Zr3Ti3Ga2 (P-6m2); MACE-MPA-0 (machine-learned potential); shear modulus (VRH average) 25.08 GPa; E_Hill 70.33 GPa; elastic stiffness coefficient c11 148.1 GPa; elastic stiffness coefficient c12 136.7 GPa; elastic stiffness coefficient c13 77.86 GPa; elastic stiffness coefficient c33 195.6 GPa